formula, symmetry, case, method, ionization energy [eV]
SnWMoS6, -, two-dimensional (2D) nanosheet, DFT (r2SCAN), 6.03
K2PbSeTe, P21/m, "(010) surface, 6.8 Å film", DFT (r2SCAN), 4.03
GaNbO4, "P2/c, No. 13", "(001) face, 7.4 Å slab", hybrid DFT (HSE06), 7.79
Fr3IrF6, Fm-3m, "(110) surface, 10.2 Å film", hybrid DFT (HSE06), 4.59